First-principles data

DFT-PBEsol gives GaAg₆Sb (Pmm2) an enthalpy of formation of 0.00 eV atom⁻¹.
DFT-r2SCAN gives GeSi₃O₈ (C2/m) (remark: doubtful: it includes the strain energy of another functional's geometry) an enthalpy of formation of -2.63 eV atom⁻¹.
PBE+D3(BJ) predicts that NbReS2Se2 (P3m1) has an enthalpy of formation of -0.66 eV atom⁻¹.
DFT-PBE gives AlGaAsSb (Pmm2) an enthalpy of formation of -0.26 eV atom⁻¹.
DFT-r2SCAN gives Cd₂Pt₂VCr (Cm) (remark: doubtful: it includes the strain energy of another functional's geometry) an enthalpy of formation of -0.05 eV atom⁻¹.
rev-vdW-DF2 predicts that TiSi₂C₂Sn (P3m1) has an enthalpy of formation of 0.09 eV atom⁻¹.
DFT-PBEsol gives HfZr3O8 (I-42m) (remark: doubtful: it includes the strain energy of another functional's geometry) an enthalpy of formation of -3.70 eV atom⁻¹.
PW91 predicts that K₂Cs (P6₃/mmc) has an enthalpy of formation of -0.04 eV atom⁻¹.
PET-OMat-S (machine-learned potential) predicts that AlGaIn₂P₄ (P3m1) has an enthalpy of formation of -0.34 eV atom⁻¹.
PBE+D3 predicts that Ga₄Sb₃Bi (Cm) (remark: doubtful: it includes the strain energy of another functional's geometry) has an enthalpy of formation of -0.10 eV atom⁻¹.
DFT-r2SCAN gives In₄SiO₈ (C2/m) an enthalpy of formation of -1.92 eV atom⁻¹.
PET-OMAD-S (machine-learned potential) gives GaInSb2 (F-43m) an enthalpy of formation of -0.08 eV atom⁻¹.
PBE+D3(BJ) predicts that Al8Te2Se3S3 (P3m1) has an enthalpy of formation of -0.62 eV atom⁻¹.
rev-vdW-DF2 predicts that MoWN₂ (P3m1) (remark: doubtful: it includes the strain energy of another functional's geometry) has an enthalpy of formation of -0.50 eV atom⁻¹.
PET-MAD-S 1.6 (machine-learned potential) gives a two-dimensional structure of CdP₂SnS₆ an enthalpy of formation of -0.46 eV atom⁻¹.
SevenNet-0+D3(BJ) (machine-learned potential) gives GaSrLi₃Te₄ (P-43m) an enthalpy of formation of -0.70 eV atom⁻¹.
DFT-PBEsol predicts that LuYAl2O6 (Imm2) has an enthalpy of formation of -3.37 eV atom⁻¹.
DFT-r2SCAN gives Ga₃Ge₂ (P4/mbm) an enthalpy of formation of 0.31 eV atom⁻¹.
revTPSS predicts that Nb2AgCu (P4mm) (remark: doubtful: it includes the strain energy of another functional's geometry) has an enthalpy of formation of 0.24 eV atom⁻¹.
r2SCAN+D3(BJ) predicts that Ti₂ZrVN₄ (C2/m) (remark: doubtful: it includes the strain energy of another functional's geometry) has an enthalpy of formation of -1.82 eV atom⁻¹.
SevenNet-l3i5 (machine-learned potential) predicts that GeSnO₂ (P4mm) (remark: doubtful: it includes the strain energy of another functional's geometry) has an enthalpy of formation of -1.13 eV atom⁻¹.
PBE+D4 gives BiNaCs₂F₆ (P4/mmm) an enthalpy of formation of -2.61 eV atom⁻¹.
DFT-PBE gives Hf₄SSe₆Te (Pm) (remark: doubtful: it includes the strain energy of another functional's geometry) an enthalpy of formation of -1.28 eV atom⁻¹.
DFT (LDA) gives Cu2InGaO4 (P-3m1) an enthalpy of formation of -1.47 eV atom⁻¹.
optB88-vdW gives ZrHfSrBaO₆ (P4/nmm) (remark: doubtful: it includes the strain energy of another functional's geometry) an enthalpy of formation of -3.72 eV atom⁻¹.
DFT-PBEsol gives CuCsO₂ (Cmcm) an enthalpy of formation of -1.06 eV atom⁻¹.
SevenNet-l3i5 (machine-learned potential) gives Ge₃Si (R3m) an enthalpy of formation of 0.01 eV atom⁻¹.
DFT-PBEsol gives ZnScSi (P-6m2) an enthalpy of formation of -0.58 eV atom⁻¹.
PET-MAD-S 1.6 (machine-learned potential) gives PbGeC₁₄ (Imm2) an enthalpy of formation of 1.20 eV atom⁻¹.
WC gives Zr₃Sr₂BaO₉ (Cmmm) an enthalpy of formation of -3.56 eV atom⁻¹.
DFT-PBEsol gives TlCsH₂ (R-3m) an enthalpy of formation of 0.14 eV atom⁻¹.
revTPSS gives W₂NbTa (C2/c) (remark: doubtful: it includes the strain energy of another functional's geometry) an enthalpy of formation of -0.03 eV atom⁻¹.